DFT results

We ran r²SCAN on Al₂Ga₉Zn [P4/mmm] and found that its width of the hyperbolic region is 0.00 eV and its average imaginary part of the interband relative permittivity (800–2500 nm) is 55.
We ran r²SCAN on Ca2Ni3GaGe4 [P-4m2] and found that its width of the hyperbolic region is 0.00 eV and its average imaginary part of the interband relative permittivity (800–2500 nm) is 30.
When Y2Ru [I4/mmm] is calculated with r²SCAN+rVV10, the width of the hyperbolic region is 0.00 eV and the average imaginary part of the interband relative permittivity (800–2500 nm) is 27.
When LaPt4Cu [P-6m2] is calculated with r²SCAN, the width of the hyperbolic region is 0.00 eV and the average imaginary part of the interband relative permittivity (800–2500 nm) is 42.
We ran r²SCAN on BaY2Rh9 [R-3m] and found that its width of the hyperbolic region is 0.00 eV and its average imaginary part of the interband relative permittivity (800–2500 nm) is 59.
When Mg2Au [P-62m] is calculated with r²SCAN, the width of the hyperbolic region is 0.00 eV and the average imaginary part of the interband relative permittivity (800–2500 nm) is 51.
When NbRu3 [I4/mmm] is calculated with r²SCAN, the width of the hyperbolic region is 0.00 eV and the average imaginary part of the interband relative permittivity (800–2500 nm) is 71.
We ran r²SCAN on Mg3Ga12Al [P4/mmm] and found that its width of the hyperbolic region is 0.00 eV and its average imaginary part of the interband relative permittivity (800–2500 nm) is 107.
We ran r²SCAN on Al₂PZr₆ [P6̄2m] and found that its width of the hyperbolic region is 0.00 eV and its average imaginary part of the interband relative permittivity (800–2500 nm) is 34.
We ran r²SCAN on Sc4HfRh5 [P4/mmm] and found that its width of the hyperbolic region is 0.00 eV and its average imaginary part of the interband relative permittivity (800–2500 nm) is 29.
When MoTa₃W₂ [Cmmm] is calculated with r²SCAN, the width of the hyperbolic region is 0.00 eV and the average imaginary part of the interband relative permittivity (800–2500 nm) is 25.
We ran r²SCAN on Li₂N₅Ta₃ [C2/m] and found that its width of the hyperbolic region is 0.43 eV and its average imaginary part of the interband relative permittivity (800–2500 nm) is 20.
We ran r²SCAN on InIr₃Sn₄Sr₂ [P4̄m2] and found that its width of the hyperbolic region is 0.00 eV and its average imaginary part of the interband relative permittivity (800–2500 nm) is 32.
We ran r²SCAN on CoZn [P4/mmm] and found that its width of the hyperbolic region is 0.00 eV and its average imaginary part of the interband relative permittivity (800–2500 nm) is 47.
When AlCu₂Ni [Pmmn] is calculated with r²SCAN, the width of the hyperbolic region is 0.00 eV and the average imaginary part of the interband relative permittivity (800–2500 nm) is 21.
We ran r²SCAN on F₄HgYb [P4/mmm] and found that its width of the hyperbolic region is 0.60 eV and its average imaginary part of the interband relative permittivity (800–2500 nm) is 0.25.
When Y8Te4Se3S [R-3m] is calculated with r²SCAN+rVV10, the width of the hyperbolic region is 0.30 eV and the average imaginary part of the interband relative permittivity (800–2500 nm) is 23.
When NiSn₄ [P4/mmm] is calculated with r²SCAN, the width of the hyperbolic region is 0.00 eV and the average imaginary part of the interband relative permittivity (800–2500 nm) is 47.
When Ca₃LaPt₂ [Pmc2₁] is calculated with r²SCAN, the width of the hyperbolic region is 0.00 eV and the average imaginary part of the interband relative permittivity (800–2500 nm) is 37.
When CoFe₃ [P2/m] is calculated with r²SCAN, the width of the hyperbolic region is 0.00 eV and the average imaginary part of the interband relative permittivity (800–2500 nm) is 29.
When Ag₄AlZn₄ [I4/mmm] is calculated with r²SCAN, the width of the hyperbolic region is 0.00 eV and the average imaginary part of the interband relative permittivity (800–2500 nm) is 42.
When Ni₄Zn [R3̄m] is calculated with r²SCAN, the width of the hyperbolic region is 0.00 eV and the average imaginary part of the interband relative permittivity (800–2500 nm) is 48.
When CaPdZn2 [Cmcm] is calculated with r²SCAN, the width of the hyperbolic region is 0.00 eV and the average imaginary part of the interband relative permittivity (800–2500 nm) is 43.
When LaNi₉Ta₂ [R3̄m] is calculated with r²SCAN, the width of the hyperbolic region is 0.00 eV and the average imaginary part of the interband relative permittivity (800–2500 nm) is 68.
When Cu₂Ga₃La [P6/mmm] is calculated with r²SCAN, the width of the hyperbolic region is 0.00 eV and the average imaginary part of the interband relative permittivity (800–2500 nm) is 29.
When Ba3CaZn8 [P3m1] is calculated with r²SCAN, the width of the hyperbolic region is 0.00 eV and the average imaginary part of the interband relative permittivity (800–2500 nm) is 43.
We ran r²SCAN on ScMgRhIn3 [Pmma] and found that its width of the hyperbolic region is 0.00 eV and its average imaginary part of the interband relative permittivity (800–2500 nm) is 34.
We ran r²SCAN on Cu₄Zn₄Zr [I4/mmm] and found that its width of the hyperbolic region is 0.00 eV and its average imaginary part of the interband relative permittivity (800–2500 nm) is 36.
When BrHg₄ [C2/m] is calculated with r²SCAN+rVV10, the width of the hyperbolic region is 0.09 eV and the average imaginary part of the interband relative permittivity (800–2500 nm) is 6.3.
When CdInLi₆ [Amm2] is calculated with r²SCAN, the width of the hyperbolic region is 0.00 eV and the average imaginary part of the interband relative permittivity (800–2500 nm) is 37.
We ran r²SCAN on Mg2NiAs2 [P63/mmc] and found that its width of the hyperbolic region is 0.20 eV and its average imaginary part of the interband relative permittivity (800–2500 nm) is 33.
When Ga₂LaPd₅Y [P4/mmm] is calculated with r²SCAN, the width of the hyperbolic region is 0.00 eV and the average imaginary part of the interband relative permittivity (800–2500 nm) is 31.